- ScF3(100) slab at its fivefold-coordinated site, reaction Sc* + 3 F* + 2 Htfac(g) → Sc vacancy + ScF(tfac)2(g) + 2 HF(g) (tfac = trifluoroacetylacetonate) at a top Sc atom (originally bonded to 5 F), simulation cell with a 1.62 nm² cross-section parallel to the surface: rev-vdW-DF2//r²SCAN+rVV10 (remark: r2SCAN+rVV10 missed its lab check on which materials etch; includes a rearrangement of the surface; the vacancy's form may be peculiar to r2SCAN+rVV10) overall reaction energy per removed atom 4.05 eV
- interstitial H in amorphous In-W oxide (In:W = 14:1), Fermi level at the conduction band minimum, against ½H2: HSE06 (relaxed in HSE06) (remark: a learned potential made the glass; not checked against measurements; single trapped electrons weren't searched, and may be lower in hybrids) standard deviation over samples of the formation energy at the most stable site, charge +1 0.18 eV, sample-to-sample standard deviation of the defect formation energy at the lowest-energy site (q = -1, only hydride configurations counted at q = -1) 0.17 eV